Calculated properties

Ca₂FeSbO₆ [P2₁/m], at 4.5 GPa | DFT-PBE (remark: not the ground state) | net magnetization 0.44 μB per atom